DFT results

Q: What does r2SCAN+rVV10 give for monoclinic NaLaCl4 (#15)?
A: The ⟨q_Bader⟩(Na) is 0.88 e, the ⟨q_Bader⟩(La) is 2.15 e and the ⟨q_Bader⟩(Cl) is -0.76 e.

Q: What does DFT-r2SCAN give for monoclinic Fe3Pd4 (#12)?
A: The ⟨q_Bader⟩(Fe) is 0.53 e and the ⟨q_Bader⟩(Pd) is -0.40 e.

Q: What does DFT-r2SCAN give for tetragonal Y2MgPd3Al4 (#115)?
A: The ⟨q_Bader⟩(Y) is 1.71 e, the ⟨q_Bader⟩(Mg) is 1.49 e, the ⟨q_Bader⟩(Pd) is -2.75 e and the ⟨q_Bader⟩(Al) is 0.83 e.

Task: estimate the DFT-r2SCAN result for BaSr3Ti4O12 (P4/mmm).
Answer: ⟨q_Bader⟩(Ba) 1.56 e, ⟨q_Bader⟩(Sr) 1.63 e, ⟨q_Bader⟩(Ti) 2.33 e and ⟨q_Bader⟩(O) -1.32 e

Q: What does r2SCAN+rVV10 give for rhombohedral CdInAsS (#160)?
A: The ⟨q_Bader⟩(Cd) is 0.84 e, the ⟨q_Bader⟩(In) is 0.94 e, the ⟨q_Bader⟩(As) is -0.83 e and the ⟨q_Bader⟩(S) is -0.95 e.

Task: estimate the DFT-r2SCAN result for rock-salt AmN.
Answer: ⟨q_Bader⟩(Am) 1.64 e and ⟨q_Bader⟩(N) -1.64 e

Task: estimate the DFT-r2SCAN result for orthorhombic ScMnGa4 (#51).
Answer: ⟨q_Bader⟩(Sc) 1.39 e, ⟨q_Bader⟩(Mn) 0.38 e and ⟨q_Bader⟩(Ga) -0.44 e

Task: estimate the DFT-r2SCAN result for tetragonal YSc5Rh4 (#123).
Answer: ⟨q_Bader⟩(Y) 0.03 e, ⟨q_Bader⟩(Sc) 1.39 e and ⟨q_Bader⟩(Rh) -1.74 e